crystal & theory & remark & BDE at 0 K [eV] \\
\hline
dissociation of GeHI3 into GeI3 and H in the gas phase & PBE0-D3(BJ)//ωB97X-D3(BJ) & not checked against measurements & 2.80 \\
gas-phase dissociation BCl2(OMe) → BCl2 + OCH3 & ωB97M-V//ωB97X-D3(BJ) & not checked against measurements & 5.86 \\